Calculated properties

| Compound | Space group | Case | Functional | Theoretical electronic band gap [eV] | experiment |
|---|---|---|---|---|---|
| CuAl₃ | P2₁/m, #11 | lattice parameters set to AgAl₃ values | r2SCAN+SOC | 0.0 | - |
| MgHfN₂ | R-3m, #166 | - | B3PW91 | 2.7 | - |
| RbLiCl2 | P4/nmm | - | DFT-HSE06 | 6.1 | - |
| Sc₃RuAg₂ | P4/mmm, #123 | - | vdW-DF3-opt2 | 0.0 | - |
| KRbMg₃GeP₄ | P2, #3 | -2.4% axial strain in the [001] direction | DFT-HSE06 | 1.6 | - |
| LiK₂BiBr₆ | R-3, #148 | lattice parameters set to LiK₂BiCl₆ values | DFT-HSE06 | 4.0 | - |
| NaCa₄B₃N₆ | Im-3m, #229 | - | DD-RSH-CAM | 3.9 | - |
| ZrTaGaC | P-3m1, #164 | - | PBEsol+SOC | 0.0 | - |
| Ca2H3Br | P-3m1 | - | DFT-HSE06 | 2.5 | - |
| AgAcPH | P4/nmm, #129 | strained +1.2% in shear between [100] and [001] | DFT-PBEsol | 0.0 | - |
| La3ScO | Pm-3m | - | HLE17 | 0.0 | - |
| InAl5As3P3 | P3m1 | - | DFT-HSE06 | 1.3 | - |
| Zr₂CO | R-3m, #166 | -1% axial strain in the [0001] direction | DFT-HSE06 | 0.0 | - |
| zinc-blende HgSe | F-43m | -2% biaxial strain in the (110) plane | DFT (LDA) | 0.0 | unstrained HgSe (F-43m): band gap 0.0 eV (zero-gap material) |
| Nb5Si | Cmmm | - | WC | 0.0 | - |
| NbMo2 | P4/mmm | - | rMS-RPBEl | 0.0 | - |
| Fr2CuAgTiS4 | C222 | +2% uniaxial strain along [010], other dimensions held | DFT-HSE06 | 2.5 | - |
| Co2RuSi2 | I4/mmm | -1% biaxial strain in the (001) plane | DFT (LDA) | 0.0 | - |
| NaBaSb | P4/nmm, #129 | - | DFT-HSE06 | 1.0 | - |
| Ga₂AlBP₄ | R3m, #160 | - | DFT-PBEsol | 0.8 | - |
| antifluorite lithium oxide | - | +0.5% axial strain in the [001] direction | DFT-HSE06 | 6.6 | unstrained Li2O (Fm-3m): band gap 8.0 eV (single crystal) |
| 2H-SnS2 | P-3m1 | +1.6% biaxial strain in the (10-10) plane, other dimensions held | HSE06+D3 | 2.4 | SnS2 (P-3m1): band gap 2.2 eV (n-type) |
| Cu3Au-type TiIr₃ | - | - | DFT-PBEsol | 0.0 | - |
| In₄AlP₃Sb₂ | Imm2, #44 | at a pressure of 8 GPa | vdW-DF-cx | 0.5 | - |
| In₃GaSe₄ | R3m, #160 | -1.5% (0001) biaxial strain | MS-PBEl | 1.0 | - |
| Mg₂ZnCdSe₄ | Cm, #8 | +3% (010) biaxial strain | HISS | 2.7 | - |
| NbGa3 | I4/mmm | +1.6% uniaxial strain along [001] | r2SCAN+rVV10 | 0.0 | - |
| Rb2KAt3 | P-3m1 | - | r2SCAN+SOC | 2.7 | - |
| TlInSeCl₆ | I-4, #82 | - | DFT-HSE06 | 2.9 | - |
| MgSe | P21/m | at 1.5 GPa | HISS+SOC | 3.1 | MgSe (zinc blende, F-43m) at ambient pressure: band gap 4.05 eV (300 K) |
| HfZrGe2Sb2 | Imma | - | DFT-HSE06 | 0.0 | - |
| Sc₂S | P4/nmm, #129 | +0.75% (100) biaxial strain | DFT-HSE06 | 0.0 | - |